According to PET-OMat-S (machine-learned potential), a Sc₄Ag₂CuAl(112̄0) slab in R3̄m (t_film = 7.1 Å) has a γ_surf of 1.13 J m-2. According to r²SCAN+rVV10, a Na₂CN₂(0 1 0) slab in C2/m (t_film = 14.8 Å) (remark: doubtful: it includes the strain energy of another functional's geometry) has a γ_surf of 0.44 J m-2. According to HISS+SOC, a Pb₄SnS₃Se₂(1 0 0) slab in Imm2 (t_film = 8.4 Å) (remark: doubtful: it includes the strain energy of another functional's geometry) has a γ_surf of 0.17 J m-2. At the PBEsol level, a Ba₃Sc₂Bi₄(0 1 0) slab in C2/m (t_film = 9.9 Å) shows a γ_surf of 0.68 J m-2. At the PBEsol level, a GaAlCl₄(0 0 1) slab in P2₁/c (t_film = 9.4 Å) shows a γ_surf of 0.03 J m-2. At the PBEsol level, a Sr₄IrAu(1 0 1) slab in P4/mmm (t_film = 16.9 Å) shows a γ_surf of 0.47 J m-2. At the PBEsol level, the (001) surface of Hf2TaNbGe2 in Immm (14.7 Å film) shows a γ_surf of 1.97 J m-2. At the HSE12 level, a CaPd₂In₇(1 0 0) slab in I4/mmm (t_film = 9.2 Å) (remark: doubtful: it includes the strain energy of another functional's geometry) shows a γ_surf of 0.80 J m-2. At the r²SCAN+rVV10 level, the (010) surface of LaCoC2 in Cc (8.1 Å film) shows a γ_surf of 1.59 J m-2. According to r2SCAN, a NbO(1 1 0) slab in Pm3̄m (t_film = 9.9 Å) has a γ_surf of 2.67 J m-2. At the r2SCAN level, the (10-11) surface of W7Co6 in R-3m (8.1 Å film) shows a γ_surf of 3.58 J m-2. According to HSE06, a VAu₃(1 1 0) slab in P4/nmm (t_film = 11.0 Å) (remark: doubtful: it includes the strain energy of another functional's geometry) has a γ_surf of 1.15 J m-2. According to HSE06, the (100) surface of CuAl8 in I4/mmm (8.4 Å film) (remark: doubtful: it includes the strain energy of another functional's geometry) has a γ_surf of 1.05 J m-2. According to r²SCAN+SOC, a Sc₃Ru₂Al(1 1 0) slab in P4/mmm (t_film = 6.9 Å) has a γ_surf of 1.90 J m-2. According to HSEsol, the (10-10) surface of Sc3NiAu2 in P-3m1 (8.0 Å film) (remark: doubtful: it includes the strain energy of another functional's geometry) has a γ_surf of 1.45 J m-2. At the SevenNet-0 (machine-learned potential) level, a Ti₂Ag₅(1 1 0) slab in I4/mmm (t_film = 6.1 Å) shows a γ_surf of 1.09 J m-2. According to HSE06, a HgZn₃SSe₃(0 1 0) slab in Cm (t_film = 10.0 Å) has a γ_surf of 0.30 J m-2. According to PET-OMat-S (machine-learned potential), the (10-10) surface of ZrPd4Al3 in R-3m (5.0 Å film) has a γ_surf of 1.31 J m-2. At the r²SCAN+D4 level, the (100) surface of Cu2InAlTe4 in I-4 (9.1 Å film) shows a γ_surf of 0.74 J m-2. According to HISS, a V₃W₂Al(1 1 0) slab in P4/mmm (t_film = 8.8 Å) (remark: doubtful: it includes the strain energy of another functional's geometry) has a γ_surf of 3.02 J m-2. According to LDA, the (11-20) surface of Ni3Cu2Ga in P-3m1 (7.9 Å film) (remark: doubtful: it includes the strain energy of another functional's geometry) has a γ_surf of 2.11 J m-2. At the HSE12s level, the (10-10) surface of PtCu2 in P-3m1 (6.9 Å film) (remark: doubtful: it includes the strain energy of another functional's geometry) shows a γ_surf of 1.80 J m-2. According to PBEsol, a BaCdOS(112̄0) slab in P6₃mc (t_film = 8.3 Å) has a γ_surf of 0.56 J m-2. According to HSE06, the (10-10) surface of Ti6CuGa2 in P-62m (12.6 Å film) (remark: doubtful: it includes the strain energy of another functional's geometry) has a γ_surf of 2.24 J m-2. At the r²SCAN+rVV10 level, the (100) surface of Na2TlPS4 in I-42m (14.1 Å film) shows a γ_surf of 0.39 J m-2. According to r2SCAN, a CdHg₂Se₂Te(1 1 0) slab in Cmc2₁ (t_film = 13.2 Å) has a γ_surf of 0.19 J m-2. According to HSE06, a Ni₂CuAl(1 0 0) slab in I4/mmm (t_film = 9.3 Å) (remark: doubtful: it includes the strain energy of another functional's geometry) has a γ_surf of 2.03 J m-2. According to r²SCAN+SOC, a TaMo₆(112̄0) slab in R3̄ (t_film = 5.9 Å) (remark: doubtful: it includes the strain energy of another functional's geometry) has a γ_surf of 3.35 J m-2. According to LDA, the (11-20) surface of ScCrAs2 in R-3m (3.8 Å film) (remark: doubtful: it includes the strain energy of another functional's geometry) has a γ_surf of 1.45 J m-2. According to PET-OMAD-S (machine-learned potential), an In₄HgTe₃(1 1 0) slab in P2/c (t_film = 11.1 Å) has a γ_surf of 0.31 J m-2. According to r2SCAN, the (110) surface of Zr4WZn3 in P4/mmm (4.7 Å film) has a γ_surf of 1.86 J m-2. According to optB88-vdW, a Pd₅Ag₃(1 1 0) slab in Fmmm (t_film = 11.4 Å) (remark: doubtful: it includes the strain energy of another functional's geometry) has a γ_surf of 1.31 J m-2.